Task: estimate the PET-OMAD-S (machine-learned potential) result for tetragonal In2GaAl2Sb5 (I-4m2, tetragonal).
Answer: Hill-averaged shear modulus G_H 23.58 GPa, E_Hill 60.47 GPa, second-order elastic constant C11 82.32 GPa, second-order elastic constant C12 20.49 GPa, second-order elastic constant C13 36.28 GPa and second-order elastic constant C33 65.90 GPa

Q: What does MACE-MPA-0+D3(BJ) (machine-learned potential) give for trigonal Sn2PtS3Se3 (P3m1, trigonal)?
A: The Hill-averaged shear modulus G_H is 21.28 GPa, the E_Hill is 54.51 GPa, the second-order elastic constant C11 is 126.3 GPa, the second-order elastic constant C12 is 47.50 GPa, the second-order elastic constant C13 is 17.31 GPa and the second-order elastic constant C33 is 36.75 GPa.

Task: estimate the PET-OMat-S (machine-learned potential) result for orthorhombic NbRuCo2 (Amm2, orthorhombic).
Answer: Hill-averaged shear modulus G_H 95.43 GPa, E_Hill 250.6 GPa, ν_H 0.313, aggregate compressional wave velocity V_P 5.956 km/s, polycrystalline transverse sound velocity 3.109 km/s and θ_D^el 439.1 K

Task: estimate the PET-OMat-S (machine-learned potential) result for CaTiPt6 (P4/mmm).
Answer: Hill-averaged shear modulus G_H 72.25 GPa, E_Hill 189.9 GPa, second-order elastic constant C11 235.8 GPa, second-order elastic constant C12 142.6 GPa, second-order elastic constant C13 135.2 GPa and second-order elastic constant C33 235.0 GPa

Task: estimate the MACE-MPA-0 (machine-learned potential) result for orthorhombic MnCoZn4 (Immm, orthorhombic).
Answer: Hill-averaged shear modulus G_H 52.23 GPa, E_Hill 135.4 GPa, ν_H 0.297, aggregate compressional wave velocity V_P 4.842 km/s, polycrystalline transverse sound velocity 2.604 km/s and θ_D^el 363.6 K

Q: What does PET-MAD-S 1.6 (machine-learned potential) give for Ag2AlGaSSe3 (P1)?
A: The Hill-averaged shear modulus G_H is 16.11 GPa, the E_Hill is 43.33 GPa, the ν_H is 0.345, the aggregate compressional wave velocity V_P is 3.660 km/s, the polycrystalline transverse sound velocity is 1.780 km/s and the θ_D^el is 207.2 K.

Task: estimate the SevenNet-l3i5 (machine-learned potential) result for monoclinic Mn2Mo (C2/m, monoclinic).
Answer: Hill-averaged shear modulus G_H 50.22 GPa, E_Hill 137.1 GPa, ν_H 0.365, aggregate compressional wave velocity V_P 5.112 km/s, polycrystalline transverse sound velocity 2.356 km/s and θ_D^el 339.7 K

Task: estimate the SevenNet-l3i5 (machine-learned potential) result for monoclinic ScInTa2O8 (P2, monoclinic).
Answer: Hill-averaged shear modulus G_H 64.96 GPa, E_Hill 172.5 GPa, ν_H 0.328, aggregate compressional wave velocity V_P 5.879 km/s, polycrystalline transverse sound velocity 2.977 km/s and θ_D^el 430.8 K